Calculations on the B interstitial at the coincidence-lattice interface between Si-terminated CoSi2(111) and Ti(0001) (area per solute 0.86 nm², surface cell ratio 7:12, relative rotation 10.9°, residual Ti strain -2.2% / -2.2%) with PBEsol (remark: not checked against measurements; an idealized interface, with no sites tried inside the Ti; the partner has distorted; it's nearly two separate defects in one place; the interface was relaxed in a higher electronic state) yield a segregation energy from its most stable form, which pushes one Co off its site into an interstice, in bulk CoSi2 (negative if bound) (most stable site) of -1.75 eV.